Calculated properties

crystal & space group & case & method & remark & isotropic part of the ²⁹Si hyperfine tensor [MHz] & anisotropic ²⁹Si hyperfine constant b (A∥ = a + 2b) [MHz] \\
\hline
monoclinic zirconia & P21/c & complex of silicon substituting for zirconium and a hydrogen interstitial defect (Si_Zr–H_i), charge 0, spin 1/2, about C1 symmetry, nucleus: Si with 3 O at 1.63 to 1.66 Å and 1 Zr at 2.87 Å, part of the defect and with the most spin & r²SCAN on HSE06 geometries & this charge is never the stable one; the isotropic part lacks core polarization & -1055 & -55.0 \\